Compound & Case & Functional & Remark & As 3d core-level shift relative to the perfect crystal [eV] \\
\hline
GaAs & pair made of a boron atom occupying a gallium lattice site and an arsenic-site vacancy, charge +1, atom: As with 1 B at 2.05 Å and 3 Ga at 2.51 to 2.52 Å, 2.1 Å from the defect & HSE06 ΔSCF on r2SCAN geometries & such values missed their lab check; one k-point can split like atoms by about 0.3 eV & 0.56 \\